| compound | space group | system | functional | remark | substitutional energy [eV] |
|---|---|---|---|---|---|
| W3Ru | Pm-3n | Zr on the W site (Zr_{W}), 1 of 24 replaced | PET-OMAD-S (machine-learned potential) | - | -0.19 |
| tetragonal silicon(IV) sulfide | I-42d | Sn on the Si site (Sn_{Si}), 1 of 16 replaced | r²SCAN | - | 1.03 |
| Na2ZnSn2S6 | Fdd2 | Sb on the Sn site (Sb_{Sn}), 1 of 8 replaced | LDA | doubtful: it includes the strain energy of another functional's geometry | 1.25 |
| ZrNb3C3 | R3m | Hf on the Zr site (Hf_{Zr}), 1 of 4 replaced | r2SCAN+SOC | - | -0.08 |
| Sr4SiGe3 | Pmm2 | As substituting for Ge (site 3 of 3), 1 in 12 | r²SCAN | - | -0.42 |
| SnGeSi4 | I-4m2 | Sb on the Sn site (Sb_{Sn}), 1 of 5 replaced | LDA | doubtful: it includes the strain energy of another functional's geometry | 0.48 |
| Pb3O4 | Pbam | Fe substituting for Pb (site 2 of 2), 1 in 12 | HSE06 | - | -0.63 |
| TlGeI3 | Pnma | Pb on the Tl site (Pb_{Tl}), 1 of 8 replaced | r2SCAN+rVV10 | - | 1.59 |
| B2 PdCu | Pm-3m | Si on the Pd site (Si_{Pd}), 1 of 16 replaced | PBEsol | - | -0.91 |
| chalcopyrite copper thiogallate | I-42d | Se on the S site (Se_{S}), 1 of 16 replaced | AM05 | doubtful: it includes the strain energy of another functional's geometry | 0.37 |
| La4AgZn3 | P4/mmm | Mg on the Ag site (Mg_{Ag}), 1 of 4 replaced | WC | doubtful: it includes the strain energy of another functional's geometry | 0.23 |
| Ru3CoAl4 | P4/mmm | Cu substituting for Co, 1 in 4 | HSE06 | - | -0.24 |
| wurtzite aluminium nitride | P63mc | Br on the N site (Br_{N}), 1 of 36 replaced | SG4 | - | 8.50 |
| stannite Cu2CdSnS4 | I-42m | Ge substituting for Cd, 1 in 4 | PBEsol | - | 1.50 |
| MgLaCuGa2 | I-4m2 | Au substituting for Mg, 1 in 5 | HSE06 | - | -0.75 |
| WIr2In | P4/mmm | Ag on the In site (Ag_{In}), 1 of 8 replaced | r2SCAN+SOC | - | 0.12 |
| VCo3 | Pm-3m | Sb substituting for Co, 1 in 24 | optPBE-vdW | - | 1.04 |
| PtCu3Al3 | R3m | Hg substituting for Al (next to 9 Al and 3 Pt), 1 in 12 | GAM | doubtful: it includes the strain energy of another functional's geometry | 2.30 |
| Y6AsSe5 | C2/m | N on the Se site (N_{Se}) (site 2 of 3), 1 of 15 replaced | LDA | doubtful: it includes the strain energy of another functional's geometry | 0.17 |
| barium yttrium oxide | Cmcm | La on the Ba site (La_{Ba}), 1 of 4 replaced | vdW-DF3-opt1 | - | -0.29 |
| ZrTiMo2Si4 | Pmm2 | Hf on the Zr site (Hf_{Zr}), 1 of 4 replaced | optB88-vdW | doubtful: it includes the strain energy of another functional's geometry | 0.04 |
| MgB7 | C2/m | Sn substituting for Mg (12-fold site), 1 in 8 | rMS-RPBEl | doubtful: it includes the strain energy of another functional's geometry | 5.33 |
| InGa3P4 | Amm2 | Ge on the P site (Ge_{P}) (next to 4 Ga), 1 of 16 replaced | r²SCAN | - | 1.55 |
| Cu3Au-type PtNi3 | - | Fe on the Ni site (Fe_{Ni}), 1 of 24 replaced | PBEsol | - | -0.39 |